rhombohedral YBe3O3F3(01-12) surface (R3) | r²SCAN | surface energy per unit area 0.81 J/m2
monoclinic MgZnIn4Ge2N8 (Pc) | r2SCANh (remark: without LO-TO splitting) | top zone-centre optical mode 747 cm-1
hexagonal molybdenum sulfide selenide (MoSeS) (P-6m2) | r2SCAN+D4 | G 36 GPa | Young's modulus (Y) 87 GPa
cubic Cs4CdGa12Sb6P4 (I-43m), temperature: 300, mass of: Cs, mass: 39.1 | Boltzmann equation in r2SCAN, with Cs's mass set to 39.1 | mean relative phonon linewidth at 300 K (BTE, r2SCAN, one element's mass changed) 0.84 % | 4-phonon to total scattering rate ratio τ_4ph⁻¹/τ_tot⁻¹ for heat-carrying modes with one element's mass rescaled (phonon BTE, r2SCAN, 300 K) 3.3 % | phonon mean free path at 50% cumulative lattice thermal conductivity at 300 K (BTE, r2SCAN, one element's mass changed) 91.1 nm
cubic NiRhIn2 (Fm-3m) | Meep, on r2SCAN+rVV10 | photomask dense-line image contrast 92.6 % | mask-induced best-focus difference between two pitches 6.4 nm
ScTa3S6 (R32) | HSE | theoretical minimum direct band gap 1.07 eV | crystal density 6.90 g/cm^3 | E_compound − E_competing phases 70 meV per atom
pyrochlore yttrium zirconate | r²SCAN | ε(0) 40.2
monoclinic Zn2AsN3 (Cc), temperature: 300 | Boltzmann equation in PET-MAD, on a structure that the potential relaxed and DFT didn't | orientationally averaged κph at T = 300 K from the BTE with MLIP force constants 36.74 W/(m K) | largest principal value of the lattice thermal conductivity tensor at 300 K (machine learning interatomic potential, phonon BTE) 40.69 W/(m K) | LTC in the most thermally resistive direction at 300 K from the phonon Boltzmann equation with MLIP force constants 33.98 W/(m K) | ratio of maximum to minimum directional lattice thermal conductivity at 300 K from the Boltzmann transport equation with a machine learning interatomic potential 1.20 | direction-averaged LTC in the isotopically pure limit at 300 K (MLP-based phonon BTE) 38.70 W/(m K) | mode-averaged relative phonon linewidth ⟨Γ/ω⟩ (MLFF + BTE, 300 K) 0.83 %
TiNbN2 (P63/mmc), (10-10) surface | r²SCAN | electron work function 3.44 eV
monoclinic ordered Hg0.2Zn0.8Te(10-1) surface (P21) | r2SCAN+rVV10 | surface energy per unit area 0.35 J/m2
LiGaAl2O5 (Ima2), (110) surface | r²SCAN (remark: perhaps lowered by a distortion) | surface energy per unit area 1.52 J/m2
monoclinic CsAg3Hg2SnAs4Se12 (C2) | r2SCAN+rVV10 | mean atomic volume 28.2 Å3/atom